Computed values

Q: What does HSE06-D3//r2SCAN+rVV10 give for RuCp2 adsorbed on Si0.5Ge0.5(100)-(2×1), with one Cl on each dimer atom (coverage 0.82 per nm², intact) (remark: not checked against measurements; the gap nearly closes, so it's sensitive to the cell and method; one random arrangement of the alloy)?
A: The adsorption energy (negative if bound) is -0.56 eV.

Task: estimate the r2SCAN+rVV10//rev-vdW-DF2 result for SiBr4 adspecies on the Si termination of tetragonal WSi2(112) (remark: the same calculation in rev-vdW-DF2 missed its lab check).
Answer: adsorption energy E_ads (negative = bound) -0.54 eV and E_form (ref. HBr(g), SiH4(g), H2(g)) -3.68 eV

Q: What does rev-vdW-DF2//r2SCAN+rVV10 give for MeCHO adsorbed on hydroxylated anatase TiO2(001), with 4.7 terminal OH per nm² (coverage 0.78 per nm², intact) (remark: not checked against measurements; the real surface's reconstruction is left out; at best metastable, as a reacted form is lower in r2SCAN+rVV10)?
A: The adsorption energy (negative if bound) is -0.54 eV.

Q: What does r2SCAN+rVV10//rev-vdW-DF2 give for CH2CCH2 adsorbed on the Al/Ir termination of IrAl(110) (remark: the same calculation in rev-vdW-DF2 missed its lab check)?
A: The adsorption energy E_ads (negative = bound) is -2.01 eV and the formation energy relative to CH4(g) and H2(g) is 3.19 eV.

Task: estimate the r2SCAN+rVV10 result for Mo(NtBu)2(NMe2)2 adsorbed on amorphous Si3N4 with 4.3 NH2 and 4.3 NH per nm² (coverage 0.43 per nm², intact) (remark: not checked against measurements; partly dissociated, with a bond stretched by over 18%; one small patch, and a learned potential made the glass; the surface is metastable, as it has a lower form; a bond of the surface opens).
Answer: adsorption energy (negative if bound) -1.40 eV

Task: estimate the r2SCAN+rVV10 result for AlCl3/a-Al2O3 with 7.2 surface OH groups per nm² (coverage 0.90 per nm², intact) (remark: not checked against measurements; one small patch, and a learned potential made the glass; counts from the monomer, though the vapour can be largely dimers; the surface is metastable, as it has a lower form; a bond of the surface opens).
Answer: adsorption energy (negative if bound) -2.77 eV

Task: estimate the r2SCAN+rVV10//rev-vdW-DF2 result for AlCl on Mo(110) (remark: the same calculation in rev-vdW-DF2 missed its lab check; some starts fell apart, so it may be short-lived).
Answer: adsorption energy E_ads (negative = bound) -3.19 eV and formation energy, ΔE_form, using solid Al, HCl gas and H2 gas as references -2.43 eV

Task: estimate the optB88-vdW//rev-vdW-DF2 result for c-C(CH2)CHCHCHCH/Ir(211) (remark: the same calculation in rev-vdW-DF2 missed its lab check).
Answer: adsorption energy E_ads (negative = bound) -3.85 eV and formation energy relative to CH4(g) and H2(g) 3.92 eV

Q: What does HSE06-D3//r2SCAN+rVV10 give for RuCp2 adsorbed on a free monolayer of MoS2 (coverage 0.72 per nm², intact) (remark: not checked against measurements)?
A: The adsorption energy (negative if bound) is -0.63 eV.

Task: estimate the r2SCAN+rVV10 result for NH2/a-SiO2 with 4.1 surface OH groups per nm² (coverage 0.69 per nm², intact) (remark: this method missed its lab check; one small patch, and a learned potential made the glass; the surface is metastable, as it has a lower form).
Answer: adsorption energy (negative if bound) -0.74 eV

Q: What does RPBE//rev-vdW-DF2 give for TaI3 adsorbed on the N-terminated (10-11) surface of ε-TaN (remark: the same calculation in rev-vdW-DF2 missed its lab check; some starts fell apart, so it may be short-lived)?
A: The adsorption energy E_ads (negative = bound) is -4.67 eV and the formation energy, ΔE_form, using solid Ta, HI gas and H2 gas as references is -4.66 eV.

Q: What does HSE06-D3//r2SCAN+rVV10 give for NiCp2 adsorbed on Si(100)-(2×1), with one H on each dimer atom (coverage 0.85 per nm², intact) (remark: not checked against measurements; at best metastable, as a reacted form is lower in r2SCAN+rVV10)?
A: The adsorption energy (negative if bound) is -0.60 eV.

Task: estimate the r2SCAN+rVV10 result for ZrCp(NMe2)3 adsorbed on bare NiSi(010), in the setting Pnma, whose b is the shortest axis (coverage 0.44 per nm², intact) (remark: not checked against measurements; the thin slab distorts; the surface is metastable, as it has a lower form).
Answer: adsorption energy (negative if bound) -2.64 eV

Q: What does RPBE//rev-vdW-DF2 give for Ru(dmbd)(CO)3 adsorbed on Ru(0001) precovered with 7.5 NH per nm² (1.59 nm² cell, dmbd: 2,3-dimethylbutadiene) (remark: the same calculation in rev-vdW-DF2 missed its lab check on clean surfaces)?
A: The adsorption energy E_ads (negative = bound) is 0.62 eV.

Task: estimate the rev-vdW-DF2 result for NF3 adsorbed on bare CoSi2(111), ending in a Si-Co-Si trilayer (coverage 0.91 per nm², intact) (remark: not checked against measurements; at best metastable, as a reacted form is lower in r2SCAN+rVV10).
Answer: adsorption energy (negative if bound) -0.14 eV

Task: estimate the RPBE-D3//r2SCAN+rVV10 result for HfCl4 on the bare (10-10) surface of wurtzite ZnO (coverage 0.75 per nm², intact) (remark: not checked against measurements).
Answer: adsorption energy (negative if bound) -3.36 eV

Task: estimate the rev-vdW-DF2 result for H adatom on clean Co(0001) (coverage 1.19 per nm²) (remark: the same calculation in r2SCAN+rVV10 missed its lab check).
Answer: adsorption energy (negative if bound) -2.94 eV and E_ad referenced to 0.5 H2 -0.51 eV

Task: estimate the HSE06-D3//r2SCAN+rVV10 result for RuCp2 adsorbed on bare rutile SnO2(110) (coverage 0.78 per nm², intact) (remark: not checked against measurements; depends on the slab's thickness).
Answer: adsorption energy (negative if bound) -1.29 eV

Task: estimate the HSE06-D3//r2SCAN+rVV10 result for hexafluoroacetylacetone (enol) adsorbed on hydroxylated monoclinic HfO2(-111), with 2.3 terminal OH and 2.3 bridging OH per nm² (coverage 0.76 per nm², intact) (remark: not checked against measurements; at best metastable, as a reacted form is lower in r2SCAN+rVV10; a bond of the surface opens).
Answer: adsorption energy (negative if bound) -1.69 eV

Q: What does rev-vdW-DF2//r2SCAN+rVV10 give for SiMe3(NMe2) adsorbed on bare Ge(100), with buckled dimers (p(2×2)) (coverage 0.78 per nm², intact) (remark: the same calculation in r2SCAN+rVV10 missed its lab check)?
A: The adsorption energy (negative if bound) is -1.17 eV.

Q: What does RPBE-D3//r2SCAN+rVV10 give for HfCl4/fluorinated β-Ga2O3(010) (F_t 2.9 nm⁻², F_br 8.7 nm⁻²) (coverage 0.73 per nm², intact) (remark: not checked against measurements; the surface is metastable, as it has a lower form; at best metastable, as a reacted form is lower in r2SCAN+rVV10; a bond of the surface opens)?
A: The adsorption energy (negative if bound) is -0.78 eV.

Q: What does vdW-DF2 give for HF(ads) on the clean (001) surface of tetragonal W2N isotypic with β-Mo2N (coverage 0.68 per nm², intact) (remark: the same calculation in r2SCAN+rVV10 missed its lab check; the clean slab has a lower form in this method; the surface is metastable, as it has a lower form; at best metastable, as a reacted form is lower in r2SCAN+rVV10)?
A: The adsorption energy (negative if bound) is -0.38 eV.

Task: estimate the r2SCAN+rVV10 result for HfCl4 adsorbed on AlN(10-10) carrying a single NH2 on every top-layer Al and a single H on every top-layer N (coverage 1.08 per nm², intact) (remark: not checked against measurements).
Answer: adsorption energy (negative if bound) -2.24 eV

Task: estimate the RPBE-D3//r2SCAN+rVV10 result for Pt(MeCp)Me3 adsorbed on hydroxylated bixbyite Y2O3(111), with 3.1 bridging OH per nm² (coverage 0.52 per nm², intact) (remark: not checked against measurements).
Answer: adsorption energy (negative if bound) -0.95 eV